Mn2Al2SiGe (Imma) was studied in r²SCAN, where its mean distance from Si to its 9 nearest neighbours equals 2.582 Å.
Mg6Ga3Si2Ge (C2) was studied in GGA-PBEsol, where its mean distance from Si to its 9 nearest neighbours equals 2.779 Å and its mean distance from Ge to its 9 nearest neighbours equals 2.806 Å.